{"compound": "Sr2Zn3Al5", "space_group": "P-4m2", "system": "-1.5% biaxial strain in the (110) plane", "method": "DFT (PBEsol)", "theoretical bandgap [eV]": 0.00}
{"compound": "HfTiCo2B6", "space_group": "C2/m", "method": "MACE-MPA-0 (machine-learned potential)", "formation energy [eV atom⁻¹]": -0.71}
{"compound": "La2Ru2Al2C", "space_group": "C2/m", "method": "PET-OMat-S (machine-learned potential)", "formation energy [eV atom⁻¹]": -0.49}
{"compound": "Cr6AlSi", "space_group": "P4/mmm", "method": "WC", "remark": "doubtful", "theoretical bandgap [eV]": 0.00}
{"compound": "Sc3AuIn2", "space_group": "P4/mmm", "method": "MACE-MPA-0 (machine-learned potential)", "elastic stiffness coefficient c44 [GPa]": 49.94, "ν (Hill average)": 0.311, "longitudinal wave velocity of the polycrystalline aggregate [km s⁻¹]": 3.727, "polycrystalline shear wave velocity [km s⁻¹]": 1.950, "Debye temperature derived from elastic moduli [K]": 232.5}
{"compound": "MoRuIrO6", "space_group": "P3m1", "system": "-2.4% biaxial strain in the (0001) plane", "method": "DFT (PBEsol)", "unit-cell edge length a [Å]": 3.380, "lattice parameter c [Å]": 8.531, "volumetric mass density [g/cc]": 9.546, "nearest-neighbor distance averaged over all atoms [Å]": 2.080, "shortest Mo–neighbor distance in the first coordination shell [Å]": 2.079, "longest center-to-vertex distance in the Mo coordination polyhedron [Å]": 2.183}
{"compound": "Zr2WAl", "space_group": "P4/mmm", "system": "on the lattice of Ti2WAl", "method": "optPBE-vdW", "electronic density of states near the Fermi level (within about 0.2 eV) [states/eV per atom]": 0.583, "mean Fermi velocity ⟨v_F⟩ [10⁵ m/s]": 4.450, "Hill shear modulus [GPa]": 79.95, "Young's modulus (Voigt–Reuss–Hill average) [GPa]": 215.3, "elastic stiffness coefficient c11 [GPa]": 318.9, "elastic stiffness coefficient c12 [GPa]": 213.5}
{"compound": "Sr4Ru2CoNiSi4", "space_group": "P1", "method": "hybrid DFT (HSE06)", "remark": "doubtful: it includes the strain energy of another functional's geometry", "formation energy [eV atom⁻¹]": -0.53}
{"compound": "Sn2InTe4", "space_group": "P2/m", "method": "MACE-MPA-0 (machine-learned potential)", "remark": "without LO-TO splitting", "highest phonon wavenumber at q = 0 (without LO–TO splitting) [cm-1]": 133}
{"compound": "NaLi2MoO4", "space_group": "P-42c", "method": "CHGNet 0.3.0 (machine-learned potential)", "remark": "doubtful: it relaxed to a cell whose proportions differ from the given one's by over 8%", "volume [Å³ per atom]": 12.9}
{"compound": "In4GaScN6", "space_group": "P3", "method": "SevenNet-l3i5+D3(BJ) (machine-learned potential)", "min. optical phonon freq. at Γ (imag. as negative) [cm-1]": 93.69}
{"compound": "IrSbTe", "space_group": "P213", "system": "-1% biaxial strain in the (111) plane", "method": "DFT (PBEsol)", "volume [Å³ per atom]": 21.6}